## Cr(CO)6(ads) on a-SiO2, OH site density 4.1 /nm², molecular adsorbate, areal density 0.69 nm⁻²
ωB97M-V//r²SCAN+rVV10 results
remark: the same calculation in r2SCAN+rVV10 missed its lab check; one small patch, and a learned potential made the glass; the surface is metastable, as it has a lower form
adsorption energy, defined as E(adsorbate/surface) − E(surface) − E(free adsorbate): -0.75 eV

## Cr(CO)6 on fluorinated α-Al2O3(0001), bridging F density 15.3 × 10¹⁴ cm⁻², molecular adsorbate, areal density 0.73 nm⁻²
r²SCAN+rVV10 results
remark: not checked against measurements
adsorption energy, defined as E(adsorbate/surface) − E(surface) − E(free adsorbate): -0.38 eV

## atomic oxygen adsorbed on the clean (10-10) facet of Ru, 1.09 adsorbates per nm²
rev-vdW-DF2 results
remark: the same calculation in r2SCAN+rVV10 missed its lab check
adsorption energy, defined as E(adsorbate/surface) − E(surface) − E(free adsorbate): -5.96 eV
adsorption energy with respect to 1/2 O2(g): -2.88 eV

## SiMe3(OEt) adsorbed on Si(100)-(2×1), with one H on each dimer atom, molecular adsorbate, areal density 0.85 nm⁻²
r²SCAN+rVV10 results
remark: not checked against measurements
adsorption energy, defined as E(adsorbate/surface) − E(surface) − E(free adsorbate): -0.39 eV

## imidazole adsorbed on hydroxylated monoclinic HfO2(-111), with 2.3 terminal OH and 2.3 bridging OH per nm², molecular adsorbate, areal density 0.76 nm⁻²
r²SCAN+rVV10 results
remark: not checked against measurements
adsorption energy, defined as E(adsorbate/surface) − E(surface) − E(free adsorbate): -1.67 eV

## MoO2Br2* on Br-precovered Mo(110), 5.3 Br nm⁻², surface cell area 1.12 nm²
rev-vdW-DF2 results
remark: this method missed its lab check on clean surfaces; the layer rearranges into a higher form than its reference, and a lower one may exist
energy of adsorption (negative = exothermic): -3.59 eV